We ran ωB97X-D3(BJ) on gaseous SbH(NEtMe)2⁻ (doublet, anion of: bis(ethylmethylamido)hydridoantimony) (remark: the ion is at best metastable) and found that its Sb partial atomic charge (Hirshfeld) is 0.04 e, its Hirshfeld charge of the lone H atom attached to the central Sb atom is -0.09 e, its Hirshfeld charge on each ethylmethylamido ligand is -0.47 e, its spin population (Hirshfeld) of the antimony atom is 0.64, its integrated spin density on the monoatomic H ligand of the central Sb (Hirshfeld partitioning) is 0.01 and its Hirshfeld spin population on each ethylmethylamido ligand is 0.17.
We ran PBEsol ΔSCF on r2SCAN+rVV10 geometries on a surface Si atom (bonded to 3 Si, and to Sb of the adsorbate; level with the adsorbate-free surface's top heavy atom) beside the adsorbed product of the step Si-H* + Sb(OEt)3 → Si-Sb(OEt)2* + EtOH on Si(100)-(2×1), with one H on each dimer atom (coverage 0.85 per nm²) (remark: its lab check passed, but had no case like this; the product may have lower forms; less sure, as electrons probably drifted into a level that the hole pulls down) and found that its Si 2p3/2 core-level binding energy (CLBE, from the surface's pre-adsorption vacuum level, aligned to one measured peak) is 104.08 eV and its ΔBE(Si 2p3/2) vs. the substrate peak is 0.09 eV.